First-principles data

| compound | space group | system | method | result |
|---|---|---|---|---|
| Ni5AsTe2 | - | Bi substituting for As in a sheet, 1 in 4 | LDA | computed gap between filled and empty levels 0.000 eV |
| ordered MoS₁.₅Te₀.₅ | Pmm2, #25 | neutral molybdenum monovacancy (site 1 of 4), 24-atom cell | r2SCAN+rVV10 | computed gap between filled and empty levels 0.000 eV |
| Na₂AuSn₃ | P6₃/mmc, #194 | neutral gold-on-sodium antisite (6-fold site), 24-atom cell | HSE06 | computed gap between filled and empty levels 0.000 eV |
| K2NiF4-type dibarium stannate | - | bismuth at the tin position, 1 in 5 | DD-RSH-CAM | computed gap between filled and empty levels 2.175 eV; net spin moment of the cell 1 μB; largest spin moment on one atom 0.285 μB |
| RbCN₄HO | P1̄, #2 | phosphorus at the carbon position, 1 in 6 | HSE06 | computed gap between filled and empty levels 2.201 eV; net spin moment of the cell 1 μB; largest spin moment on one atom 0.138 μB |
| GdBiO₃ | Cm, #8 | nitrogen at the oxygen position (site 4 of 4), 8.33% N | r²SCAN | computed gap between filled and empty levels 1.462 eV |
| cubic palladium diselenide | - | lead at the palladium position, 1 in 8 | SOGGA | computed gap between filled and empty levels 0.000 eV |
| TaV₃O₁₀ | P4̄m2, #115 | nitrogen at the oxygen position (next to 1 V), 10% N | CAM-B3LYP | computed gap between filled and empty levels 4.269 eV; net spin moment of the cell 1 μB; largest spin moment on one atom 0.768 μB |